When one N2 molecule in SiO2 in the amorphous state (closest guest–host pair N···O at 2.59 Å, in one cell's bottleneck, bounded by a ring of 8 Si plus 8 O and centred 2.04 Å from the nearest atom of the glass without the guest) is calculated with PBE0-D3(BJ) on r2SCAN+rVV10 geometries (remark: not checked against measurements; a learned potential made the glass), the permeation energy barrier ΔE_perm (top of the easiest pathway through the glass, with the free gas as zero) is 0.97 eV and the migration barrier from the lowest-energy site to the highest saddle point on the most favorable path through the glass is 1.28 eV.
We ran rev-vdW-DF2 on r2SCAN+rVV10 geometries on one CH4 molecule in H-containing amorphous SiOCN (11 at.% H, simulated as Si40O40N18C10H14) (at one cell's bottleneck, in a ring of 8 Si, 1 C, 2 N and 5 O atoms, centred 2.04 Å from the nearest atom of the undisturbed glass, closest contact H to H 1.89 Å) (remark: not checked against measurements; the glass is a bond-switching model) and found that its permeation energy barrier ΔE_perm (top of the easiest pathway through the glass, with the free gas as zero) is 0.64 eV and its migration barrier from the lowest-energy site to the highest saddle point on the most favorable path through the glass is 0.95 eV.
We ran PBE0-D3(BJ) on r2SCAN+rVV10 geometries on one CH4 molecule in non-crystalline silicon oxycarbide containing 9 atom % C but no H (simulation cell Si42C10O64) (closest guest–host pair H···O at 2.21 Å, in one cell's bottleneck, bounded by a ring of 9 Si plus 9 O and centred 2.44 Å from the nearest atom of the glass without the guest) (remark: not checked against measurements; the glass is a bond-switching model) and found that its permeation energy barrier ΔE_perm (top of the easiest pathway through the glass, with the free gas as zero) is 0.57 eV and its migration barrier from the lowest-energy site to the highest saddle point on the most favorable path through the glass is 0.93 eV.
When one Cl2 molecule in organosilicate glass (SiCOH) with one methyl group to three Si (modelled as Si30C10O55H30) (at one cell's bottleneck, in a ring of 9 Si and 9 O atoms, centred 2.11 Å from the nearest atom of the undisturbed glass, closest contact Cl to O 2.58 Å) is calculated with r2SCAN on r2SCAN+rVV10 geometries (remark: not checked against measurements; the glass is a bond-switching model; a lower path may be missing), the permeation energy barrier ΔE_perm (top of the easiest pathway through the glass, with the free gas as zero) is 1.26 eV and the migration barrier from the lowest-energy site to the highest saddle point on the most favorable path through the glass is 1.45 eV.
When one Kr atom in amorphous Si4O5N2 (at one cell's bottleneck, in a ring of 7 Si, 3 N and 4 O atoms, centred 2.1 Å from the nearest atom of the undisturbed glass, closest contact Kr to O 2.56 Å) is calculated with rev-vdW-DF2 on r2SCAN+rVV10 geometries (remark: not checked against measurements; a learned potential made the glass), the permeation energy barrier ΔE_perm (top of the easiest pathway through the glass, with the free gas as zero) is 3.43 eV and the migration barrier from the lowest-energy site to the highest saddle point on the most favorable path through the glass is 3.20 eV.
We ran PBE0-D3(BJ) on r2SCAN+rVV10 geometries on one Ne atom in amorphous ZrO2 (at one cell's bottleneck, centred 1.49 Å from the nearest atom of the undisturbed glass, closest contact Ne to O 2.19 Å) (remark: not checked against measurements; a learned potential made the glass; bonds of the glass change) and found that its permeation energy barrier ΔE_perm (top of the easiest pathway through the glass, with the free gas as zero) is 3.33 eV and its migration barrier from the lowest-energy site to the highest saddle point on the most favorable path through the glass is 2.94 eV.
We ran rev-vdW-DF2 on r2SCAN+rVV10 geometries on one Ne atom in OH-containing amorphous SiO2 (OH/Si molar ratio 1/6, cell composition Si36O75H6) (closest guest–host pair Ne···O at 2.52 Å, in one cell's bottleneck, bounded by a ring of 7 Si plus 7 O and centred 2.15 Å from the nearest atom of the glass without the guest) (remark: not checked against measurements; the glass is a bond-switching model) and found that its permeation energy barrier ΔE_perm (top of the easiest pathway through the glass, with the free gas as zero) is 0.34 eV and its migration barrier from the lowest-energy site to the highest saddle point on the most favorable path through the glass is 0.44 eV.
When one H2O molecule in hydrogenated amorphous SiCN with 39 atomic percent hydrogen (simulated as Si36N22C28H54) (at one supercell's bottleneck, with a closest H–H contact of 1.46 Å and its centre 2.03 Å from the nearest atom of the empty host) is calculated with rev-vdW-DF2 on r2SCAN+rVV10 geometries (remark: not checked against measurements; the glass is a bond-switching model; for the intact gas, which may also react with the glass), the permeation energy barrier ΔE_perm (top of the easiest pathway through the glass, with the free gas as zero) is -0.09 eV and the migration barrier from the lowest-energy site to the highest saddle point on the most favorable path through the glass is 0.42 eV.
When one Ne atom in Si27C18O45H54 model of organosilicate glass (SiCOH) with a methyl-to-silicon ratio of 2:3 (at one supercell's bottleneck, with a closest Ne–H contact of 2.28 Å and its centre 1.65 Å from the nearest atom of the empty host) is calculated with rev-vdW-DF2 on r2SCAN+rVV10 geometries (remark: not checked against measurements; the glass is a bond-switching model; the top is approximate, as no saddle converged), the permeation energy barrier ΔE_perm (top of the easiest pathway through the glass, with the free gas as zero) is 0.11 eV and the migration barrier from the lowest-energy site to the highest saddle point on the most favorable path through the glass is 0.22 eV.
We ran r2SCAN+rVV10 on one Ar atom in Al2SiO5 in the amorphous state (remark: not checked against measurements; a learned potential made the glass) and found that its median permeation barrier over 5 cells (highest point on the lowest-barrier path through the glass, relative to the free gas) is 2.92 eV and its gas permeation activation barrier with zero-point vibrational energy (free gas to the highest point on the easiest path through the amorphous matrix, median for 5 cells) is 2.96 eV.
We ran rev-vdW-DF2 on r2SCAN+rVV10 geometries on one N2 molecule in FSG (SiOF) with 7 at.% F (modeled as Si36F8O68) (at one supercell's bottleneck, with a closest N–F contact of 2.69 Å and its centre 2.49 Å from the nearest atom of the empty host) (remark: not checked against measurements; the glass is a bond-switching model) and found that its permeation energy barrier ΔE_perm (top of the easiest pathway through the glass, with the free gas as zero) is 0.31 eV and its migration barrier from the lowest-energy site to the highest saddle point on the most favorable path through the glass is 0.53 eV.
When one H2O molecule in hydrogenated amorphous silicon carbonitride (SiCN:H) with 21% H (modelled as Si46N32C26H28) (at one cell's bottleneck, in a ring of 9 Si, 4 C and 5 N atoms, centred 1.68 Å from the nearest atom of the undisturbed glass, closest contact H to N 1.52 Å) is calculated with PBE0-D3(BJ) on r2SCAN+rVV10 geometries (remark: not checked against measurements; the glass is a bond-switching model; for the intact gas, which may also react with the glass), the permeation energy barrier ΔE_perm (top of the easiest pathway through the glass, with the free gas as zero) is 0.56 eV and the migration barrier from the lowest-energy site to the highest saddle point on the most favorable path through the glass is 1.25 eV.
We ran rev-vdW-DF2 on r2SCAN+rVV10 geometries on one triplet O2 molecule in hydrogen-containing amorphous carbon (36 at.% H, cell formula C96H54) (bottleneck of one supercell, 23-atom C ring, centered 1.54 Å from the nearest atom of the pristine host, shortest guest–host distance 2.02 Å for O···H) (remark: not checked against measurements; the glass is a bond-switching model; the search can miss sites where the gas takes an electron or reacts; the top is approximate, as no saddle converged) and found that its permeation energy barrier ΔE_perm (top of the easiest pathway through the glass, with the free gas as zero) is 1.27 eV and its migration barrier from the lowest-energy site to the highest saddle point on the most favorable path through the glass is 1.34 eV.
When one NH3 molecule in non-crystalline sp² BN (closest guest–host pair H···N at 1.82 Å, in one cell's bottleneck, bounded by a ring of 6 B plus 6 N and centred 1.88 Å from the nearest atom of the glass without the guest) is calculated with r2SCAN+rVV10 (remark: not checked against measurements; the glass is a bond-switching model; for the intact gas, which may also react with the glass; a lower path may be missing), the permeation energy barrier ΔE_perm (top of the easiest pathway through the glass, with the free gas as zero) is 3.12 eV, the migration barrier from the lowest-energy site to the highest saddle point on the most favorable path through the glass is 4.68 eV and the zero-point energy correction to the permeation barrier is 0.18 eV.
We ran r2SCAN on r2SCAN+rVV10 geometries on one Ar atom in hydrogenated amorphous silicon nitride (SiN:H) with 20% H (modelled as Si44N62H26) (at one cell's bottleneck, in a ring of 9 Si and 9 N atoms, centred 1.69 Å from the nearest atom of the undisturbed glass, closest contact Ar to H 2.23 Å) (remark: not checked against measurements; the glass is a bond-switching model) and found that its permeation energy barrier ΔE_perm (top of the easiest pathway through the glass, with the free gas as zero) is 1.81 eV and its migration barrier from the lowest-energy site to the highest saddle point on the most favorable path through the glass is 1.90 eV.
When one CO2 molecule in organosilicate glass (SiCOH) with CH2 as a quarter of its bridges (modelled as Si32C16O48H32) (at one cell's bottleneck, in a ring of 7 Si and 7 O atoms, centred 2.45 Å from the nearest atom of the undisturbed glass, closest contact O to H 2.58 Å) is calculated with r2SCAN+rVV10 (remark: not checked against measurements; the glass is a bond-switching model), the permeation energy barrier ΔE_perm (top of the easiest pathway through the glass, with the free gas as zero) is 0.07 eV, the migration barrier from the lowest-energy site to the highest saddle point on the most favorable path through the glass is 0.48 eV and the zero-point energy correction to the permeation barrier is 0.04 eV.